Computed values

Ba4InGe3 (Pmm2) / r²SCAN / enthalpy of formation -0.67 eV atom⁻¹
C14H14N8S4 (P21/c, no. 14) / HSE06 / theoretical energy band gap 2.95 eV
Sr2NiPt3Ga4 (P-4m2) / r²SCAN / CIE L* 83 / CIELAB a* (+ red, − green) 2 / CIELAB b* (+ yellow, − blue) 4 / C*_ab 5
Sc2Ag (Pnma, no. 62) / r²SCAN / orbital-resolved DOS at E_F for Sc 3d (eV⁻¹ per Sc atom) 0.83 / orbital-resolved DOS at E_F for Ag 4d (eV⁻¹ per Ag atom) 0.047